Simulation summary

[RPBE//rev-vdW-DF2] adsorbed BH3 → adsorbed BH2 + adsorbed H on Ru(0001) bearing 3.1 Me-amd ligands per nm², 1.59 nm² cell, Me-amd: N,N'-dimethylacetamidinate (remark: any barrier to entering the layer is left out): transition-state level on the energy profile, with the gas-phase reactant as zero = -1.55 eV
[rev-vdW-DF2] the reaction N2H4* → NH2NH* + H* on Mo(110) precovered with 1.8 CH2CHCHCH2 per nm², 1.12 nm² cell (remark: this method missed its lab check on clean surfaces' barriers; the layer has a lower arrangement that the search missed; any barrier to entering the layer is left out): transition-state level on the energy profile, with the gas-phase reactant as zero = -0.91 eV